Calculated properties

Task: estimate the r2SCAN+rVV10 result for FE Hf₀.₅Zr₀.₅O₂(001) (Pca2_1) between Si-terminated CoSi₂(001) plates with no voltage across them (8 cation planes thick, ordered alloy, fluorite-type CoSi2 strained to fit the film, abrupt single-domain model, polarization counted from cubic fluorite, with 1/2 O removed and 1/2 N added for each outermost cation at its top interface, at the bottom electrode) (remark: this method missed its lab check; the electrode is strained by up to 5.1%; includes any change in the interface's bonding).
Answer: Δφ_Bn on switching P from pointing toward the electrode to pointing away from it 0.07 eV and effective interfacial screening length 0.005 angstrom